We ran r²SCAN on cubic Mn₄WTi [No. 216] and found that its DOS within ~0.4 eV of EF is 1.326 states/eV per atom. We ran DFT-LDA on UPdGa [P-62m] and found that its DOS within ~0.4 eV of EF is 1.983 states/eV per atom, its spin polarisation near the Fermi level is 64.39 % and its maximum local spin moment is 1.759 μB. We ran r2SCAN+SOC on Y6RuIn2 [P-62m] and found that its DOS within ~0.4 eV of EF is 1.110 states/eV per atom. When RuO2 [P42/mnm] is calculated with GGA-PBEsol, the DOS within ~0.4 eV of EF is 0.681 states/eV per atom. When the neutral Li interstitial in orthorhombic SiSn [No. 69] (supercell size: 48 atoms) is calculated with HSE, the DOS within ~0.4 eV of EF is 0.145 states/eV per atom. We ran GGA-PBEsol on tetragonal Pd₃Se₄ [No. 141] and found that its DOS within ~0.4 eV of EF is 0.510 states/eV per atom. When a neutral missing Zr atom in monoclinic NiTi₂ZrSi₄ [No. 6] (supercell size: 32 atoms) is calculated with GGA-PBEsol, the DOS within ~0.4 eV of EF is 0.571 states/eV per atom. We ran r²SCAN on a neutral Nb vacancy (site 5 of 6) in Nb6WC2N5 [P1] (28-atom cell) and found that its DOS within ~0.4 eV of EF is 0.301 states/eV per atom. When a Rh substitutional on Ir (next to 6 Ga and 7 Ir) in monoclinic GaIr₂ [No. 10] (site fraction 1/16) is calculated with vdW-DF2, the DOS within ~0.4 eV of EF is 0.578 states/eV per atom. We ran r²SCAN on the neutral Cu interstitial in tetragonal WK₂Cl₄Br₂ [No. 87] (supercell size: 36 atoms) (remark: doubtful: two programs disagree under PBEsol) and found that its DOS within ~0.4 eV of EF is 0.239 states/eV per atom and its maximum local spin moment is 1.591 μB. When orthorhombic Sn₂Hg₄SiGeAs₈ [No. 38] is calculated with BEEF-vdW, the DOS within ~0.4 eV of EF is 0.203 states/eV per atom. We ran GGA-PBEsol on monoclinic Pt₃TiSi₃Ge [No. 6] and found that its DOS within ~0.4 eV of EF is 0.510 states/eV per atom.